Calculated properties

At the OFR2 level, Zr3C2 (R-3m) shows an enthalpy of formation of -0.88 eV per atom.